PET-OMAD-S (machine-learned potential) predicts that Sn<sub>2</sub>CGe (space group Pmn2<sub>1</sub>, No. 31) has a B<sub>0</sub> of 78 GPa.
GFN1-xTB (tight binding) gives Ge3Si (space group P-4m2) a B<sub>0</sub> of 73 GPa.
PBE gives ordered Ge<sub>0.5</sub>Si<sub>0.5</sub>S<sub>2</sub> (space group I-4, No. 82) a B<sub>0</sub> of 22 GPa.
In experiments on ZrSiO4 (zircon, I41/amd), the bulk modulus is 227 GPa. PBE+U predicts that zirconium silicate (space group F-43m, No. 216) has a B<sub>0</sub> of 103 GPa.
PBE+D3(BJ) predicts that GeSe2 (space group P-3m1) has a B<sub>0</sub> of 37 GPa.
revPBE gives B2 GaRu (space group Pm-3m, No. 221) a B<sub>0</sub> of 178 GPa.
PET-OMat-S (machine-learned potential) gives WCrO<sub>6</sub> (space group P4/mmm, No. 123) a B<sub>0</sub> of 141 GPa.
SevenNet-l3i5 (machine-learned potential) predicts that HfTaC<sub>2</sub> (space group P4/mmm, No. 123) (on the lattice of TiTaC2) has a B<sub>0</sub> of 418 GPa.